First-principles data

[PBE+D3(BJ)] trigonal Hf2ZrSSe5 (P3m1, No. 156), -1.6% biaxial strain parallel to (0001): lowest zone-centre optic mode frequency (negative when imaginary) = 20.66 cm-1
[MACE-MPA-0 (machine-learned potential)] Hg3S2Se (P3m1), at 4 GPa: volume = 26 Å³/atom